DFT results

At the PBEsol level, ZnCdGeO4 [No. 74] shows an energy of formation of -1.4 eV per atom.
According to LDA, Au3NaS2 [No. 227] has an energy of formation of -0.2 eV per atom.